First-principles data

| formula | case | functional | remark | lattice constant a [Å] | lattice constant c [Å] |
|---|---|---|---|---|---|
| wurtzite Zn0.67Mg0.33O with 8.33% of the anions replaced by Se | cell and ions relaxed to zero stress, single Zn32Mg16O44Se4 SQS cell | r²SCAN+rVV10 | not checked against measurements | 3.296 | 5.266 |